We ran r2SCAN on a neutral Zn vacancy in CdZnGeO4 [Cmcm] (28-atom cell) and found that its mean outward displacement of first-shell atoms from the defect site is 0.143 Å and its largest atomic shift in the host crystal is 0.239 Å.
When a neutral In vacancy (site 2 of 3) in InAlN2 [Cm] (32-atom cell) is calculated with r2SCAN, the mean outward displacement of first-shell atoms from the defect site is 0.129 Å and the largest atomic shift in the host crystal is 0.172 Å.
When a neutral Hf vacancy defect (v_Hf) (site 1 of 2) in ScHf2ZrN4 [P2/m, no. 10] (32-atom cell) is calculated with r2SCAN, the mean outward displacement of first-shell atoms from the defect site is 0.121 Å and the largest atomic shift in the host crystal is 0.131 Å.
We ran r²SCAN+rVV10 on a neutral S vacancy defect (v_S) (site 4 of 7) in Mo3Re2S7Te3 [Cm, no. 8] (30-atom cell) and found that its mean outward displacement of first-shell atoms from the defect site is 0.314 Å and its largest atomic shift in the host crystal is 1.986 Å.
We ran r2SCAN on a neutral Ge vacancy defect (v_Ge) in YGaGe [P3m1, no. 156] (24-atom cell) and found that its mean outward displacement of first-shell atoms from the defect site is -0.649 Å and its largest atomic shift in the host crystal is 0.669 Å.
We ran PBEsol on a neutral Mn vacancy in Cu2MnGaSe4 [I-42m] (32-atom cell) and found that its mean outward displacement of first-shell atoms from the defect site is -0.162 Å and its largest atomic shift in the host crystal is 0.163 Å.
We ran PBEsol on a neutral F vacancy defect (v_F) (site 2 of 3) in AgHgF6 [P-1, no. 2] (32-atom cell) and found that its mean outward displacement of first-shell atoms from the defect site is 0.193 Å and its largest atomic shift in the host crystal is 0.883 Å.
When a neutral Ti vacancy (6-fold site) in Ti5Ga3 [C2/c] (32-atom cell) is calculated with r2SCAN, the mean outward displacement of first-shell atoms from the defect site is -0.083 Å and the largest atomic shift in the host crystal is 0.229 Å.
When a neutral S-on-Pb antisite (S_Pb) (site 1 of 4) in Pb4Sn3S5Se2 [Cm, no. 8] (42-atom cell) is calculated with r2SCAN, the mean outward displacement of first-shell atoms from the defect site is 0.255 Å and the largest atomic shift in the host crystal is 0.763 Å.
We ran r2SCAN on a neutral Y-on-Ga antisite (Y_Ga) in Y3NiGa3Sn2 [P31m, no. 157] (27-atom cell) and found that its mean outward displacement of first-shell atoms from the defect site is 0.092 Å and its largest atomic shift in the host crystal is 0.149 Å.
When a neutral V vacancy (site 1 of 2) in V3Mo5N8 [P2/m] (32-atom cell) is calculated with r2SCAN, the mean outward displacement of first-shell atoms from the defect site is 0.050 Å and the largest atomic shift in the host crystal is 0.065 Å.
When a neutral Sc vacancy defect (v_Sc) in YSc2AlN4 [C2/m, no. 12] (32-atom cell) is calculated with r2SCAN, the mean outward displacement of first-shell atoms from the defect site is 0.174 Å and the largest atomic shift in the host crystal is 0.278 Å.
When a neutral C-on-Co antisite in LaCoC [P42/mmc] (24-atom cell) is calculated with r2SCAN (remark: doubtful), the mean outward displacement of first-shell atoms from the defect site is -0.469 Å and the largest atomic shift in the host crystal is 0.469 Å.
We ran r2SCAN on a neutral S vacancy defect (v_S) (site 3 of 6) in ordered Mg0.375Cd0.625S0.75Se0.25 [Cm, no. 8] (32-atom cell) and found that its mean outward displacement of first-shell atoms from the defect site is -0.217 Å and its largest atomic shift in the host crystal is 0.756 Å.
When a neutral Ga-on-As antisite (site 3 of 4) in InGa5P2As4 [Pmm2] (24-atom cell) is calculated with r2SCAN, the mean outward displacement of first-shell atoms from the defect site is 0.014 Å and the largest atomic shift in the host crystal is 0.113 Å.
When a neutral Sn-on-Cu antisite (Sn_Cu) in PdCuSn [I4/mmm, no. 139] (30-atom cell) is calculated with r2SCAN, the mean outward displacement of first-shell atoms from the defect site is 0.093 Å and the largest atomic shift in the host crystal is 0.155 Å.